compound  space group  system  theory  remark  E_vac − E_F [eV]
MnCo5  P4/mmm  (101) surface, 9.5 Å film  PBEsol  doubtful  4.59